Within r2SCAN, Ag₃Y in Pmmn is found to have a volume of 20.1 Å³/atom.
Within r2SCAN with spin–orbit coupling, KGeAs in P6₃mc is found to have a valence spin splitting of 58 meV, a conduction spin splitting of 0.00 meV and a conduction spin splitting coefficient α of 0.25 eV Å.
Ca₂S₂O₇ in P1̄ was studied in r2SCAN shifted to the HSE06 gap, where its refractive index at 589 nm (at 49° from a) equals 1.65, its refractive index at 589 nm (at 42° from c) equals 1.70 and its refractive index at 589 nm (at 43° from a) equals 1.73.
Within r2SCAN, Ga₃MnCa₂ in P6₃/mmc is found to have a mean Bader basin volume (Ca) of 14.4 Å³, a mean Bader basin volume (Mn) of 18.3 Å³ and a mean Bader basin volume (Ga) of 24.6 Å³.
Zn₂Tl₂CsCl₇ in R32 was studied in r2SCAN+rVV10, where its volume equals 33.7 Å³/atom.
Within r2SCAN, Pt₃Pd₄Hf in Immm is found to have a unscreened plasma energy of free electrons of 4.11 eV, a least unscreened plasma energy over polarisations of 3.25 eV, a lowest plasmon of 22.33 eV, a plasmonic quality −ε1/ε2 at 633 nm of 0.19, a sunlight absorbed by an opaque piece of 35 % and a daylight through a 10 nm film of 15 %.
Within r2SCAN+rVV10, NpK₂I₆ in R3̄ is found to have a band centre from the valence band top (filled shells, I 5p) of -1.17 eV.
Within r2SCAN, CuCoTiS4 in Imma is found to have an electrons per atom (filled shells, S 3p) of 4.7 and a band centre from the Fermi level (filled shells, S 3p) of -4.00 eV.
Bi₂Zr in I4/mcm was studied in r2SCAN+rVV10, where its mean Bader charge (Zr) equals 1.16 e and its mean Bader charge (Bi) equals -0.58 e.
The Mössbauer signal from 119Sn nuclei in SnCo₁₀B₃ in Fm3̄m was studied in r2SCAN, where its isomer shift against CaSnO3 or SnO2 (Sn) equals 1.24 mm/s and its quadrupole splitting (Sn) equals 0.00 mm/s.
LuLa₂SbO₇ in Imma was studied in r2SCAN with spin–orbit coupling, where its valence spin splitting equals 0.00 meV, its valence spin splitting coefficient α equals 0.00 eV Å, its conduction spin splitting equals 0.00 meV and its conduction spin splitting coefficient α equals 0.00 eV Å.
GaCo₈Zr₃ in P3m1 was studied in r2SCAN, where its nearest neighbours (Co–Co) equals 2.38 Å, its nearest neighbours (Zr–Co) equals 2.76 Å and its nearest neighbours (Co–Ga) equals 2.80 Å.
Within r2SCAN, SrAc2PtO6 in P21/c is found to have an electrons per atom (filled shells, Pt 5d) of 7.6, a band centre from the valence band top (filled shells, Pt 5d) of -3.35 eV, an electrons per atom (filled shells, Ac 6d) of 1.1, a band centre from the valence band top (filled shells, Ac 6d) of -2.98 eV, an electrons per atom (filled shells, Ac 5f) of 0.4 and a band centre from the valence band top (filled shells, Ac 5f) of -2.58 eV.
GaMgTe₃ in P2₁/m was studied in r2SCAN+rVV10, where its reflectance (450 nm) equals 26 %, its reflectance (550 nm) equals 32 %, its reflectance (633 nm) equals 41 % and its reflectance (650 nm) equals 42 %.
Ag6InF12 in R-3 was studied in r2SCAN, where its bulk modulus equals 67 GPa.
Within r2SCAN+U, V₄Mn₂MgO₁₂ in C2 is found to have a bulk over shear modulus of 2.91, a longitudinal sound speed of 5.86 km/s, a transverse sound speed of 2.85 km/s, a mean sound speed of 3.20 km/s, a Debye temperature of 404 K and a minimum lattice thermal conductivity of 1.2 W/(m K).